Computed values

We ran r2SCAN on B2K3O6Pu in C2/m and found that its volume per atom is 15.3 Å³ per atom.